Calculated properties

Within r²SCAN, Al6Ag12Mg (space group R-3) is found to have an interband ε2 (0.5 eV) of 157, an interband ε2 (0.75 eV) of 74, an interband ε2 (1 eV) of 41, an interband ε2 (1.25 eV) of 30, an interband ε2 (1.5 eV) of 25 and an interband ε2 (2 eV) of 18.

Within r²SCAN, Ni5P4 (space group P63mc) is found to have an interband ε2 (0.5 eV) of 53, an interband ε2 (0.75 eV) of 36, an interband ε2 (1 eV) of 28, an interband ε2 (1.25 eV) of 31, an interband ε2 (1.5 eV) of 27 and an interband ε2 (2 eV) of 21.

Within r²SCAN, ZnAuMg4 (space group I422) is found to have an interband ε2 (0.5 eV) of 92, an interband ε2 (0.75 eV) of 76, an interband ε2 (1 eV) of 82, an interband ε2 (1.25 eV) of 46, an interband ε2 (1.5 eV) of 25 and an interband ε2 (2 eV) of 12.

Within r²SCAN, In2Sc6O (space group Fm-3m) is found to have an interband ε2 (0.5 eV) of 34, an interband ε2 (0.75 eV) of 32, an interband ε2 (1 eV) of 21, an interband ε2 (1.25 eV) of 26, an interband ε2 (1.5 eV) of 23 and an interband ε2 (2 eV) of 18.